DFT results

HSE06 run on monoclinic europium aluminium borate(110) slab in No. 5, outermost layer O, subsurface O and Al, from the bulk band edges finished: electron affinity (EA) = 5.79 eV